Compound; Symmetry; Case; Functional; ρab (phonon-limited, 300 K) [μΩ-cm]; Phonon-limited electrical resistivity ρc at 300 K [μΩ-cm]; EPC constant λ; Electronic mean free path at T = 300 K [nm]
ordered Ba0.5Sr0.5CuGa; P-3m1, no. 164; lattice parameters set to BaSrPd2Ga2 values; r2SCAN meta-GGA; 31.84; 77.18; 0.651; 3.734
ZnNiGe; P4/nmm, no. 129; -; r2SCAN meta-GGA; 15.28; 14.28; 0.461; 6.505
AlGaNiCu; P4mm, no. 99; lattice parameters set to PdNiGaAl values; r2SCAN meta-GGA; 9.196; 11.54; 0.359; 12.74
Ge3C; P3m1, no. 156; -; r2SCAN meta-GGA; 42.77; 122.7; 0.293; 9.043